First-principles data

formula & symmetry & system & theory & result \\
\hline
Ni$_2$Mo$_3$Cl$_{14}$ & No. 12 & - & r²SCAN+U+rVV10 & E$_f$ -1.14 eV/atom \\
ThTe2 & Pnma & - & DFT-PBEsol & magnetic moment per atom 0.00 μB/atom \\
Sc$_8$CrCo$_{15}$ & No. 166 & double counting: fixed, bands: pbesol, kelvin: 600 & PBEsol+DMFT at 600 K with a fixed double counting, paramagnetic & DMFT gap in the paramagnetic phase 0.0 eV; mass renormalisation factor within DMFT 1.73; Sommerfeld coefficient γ per formula unit from DMFT 141.2 mJ/(mol K²); long-time local moment from DMFT 1.92 Bohr magnetons; instantaneous local moment from dynamical mean-field theory 2.75 Bohr magnetons \\
NiZnP & Pnma & - & r²SCAN+rVV10 & volume per atom 12.8 Å³/atom \\